r²SCAN+rVV10 gives Mg4STe2Se (Pm) a ΔH_f of -1.2 eV per atom.
PBEsol gives Al4NAs3 (Amm2) (biaxially strained by +2% in the (010) plane) a mean atomic volume of 20 Å³ per atom.
M06-SX predicts that B2Al2PAs3 (Cm) has a calculated band-gap energy of 1.1 eV.
BLYP gives Mg6LaHf (P4/mmm) a ΔH_f of 0.0 eV per atom.
SevenNet-0 (machine-learned potential) predicts that InScTi2Ag2 (I4mm) has a ΔH_f of -0.1 eV per atom.
mBEEF gives Tl2PdHgF6 (C2/m) an average electron effective mass of 1.58 mₑ.
r2SCAN gives Li3NbV2Co3Al3 (Imm2) (remark: doubtful) an average electron effective mass of 0.47 mₑ.
r²SCAN+rVV10 gives Ta2O5 (Pmmn) (biaxially strained by -0.8% in the (100) plane) a strain-induced change in total energy of 2.231 meV/atom and a mean in-plane stress (negative in compression) of -3.153 GPa.
r²SCAN+SOC predicts that SbGa4As5 (R3m) (remark: doubtful: it includes the strain energy of another functional's geometry) has a ΔH_f of -0.2 eV per atom.
PET-OMat-S (machine-learned potential) predicts that gamma′-Co3Al has a mean atomic volume of 11 Å³ per atom.
BEEF-vdW gives ordered Ta0.5Nb0.5Mo4 (Cmmm) (biaxially strained by +2% in the (001) plane) a mean atomic volume of 17 Å³ per atom.
PBEsol gives CdLaY (Cmcm) a bulk modulus K of 44 GPa.